Simulation summary

Pt substituting for Ni (next to 12 Ni) in Ni7Zn (space group Fm-3m) (1 in 28) was studied in LDA, where its density of states within about 0.4 eV of the Fermi energy equals 1.406 states/eV per atom, its spin polarisation of the electronic states near the Fermi level equals -35.95 % and its maximum atom-resolved spin moment equals 0.447 Bohr magnetons.
Fe-site Al (Al_Fe) in FePd₂Ni₅ (space group Pbam) (site fraction 1/4) was studied in HISS, where its density of states within about 0.4 eV of the Fermi energy equals 0.208 states/eV per atom, its spin polarisation of the electronic states near the Fermi level equals -21.56 %, its M_tot per cell equals 30.34 Bohr magnetons and its maximum atom-resolved spin moment equals 3.523 Bohr magnetons.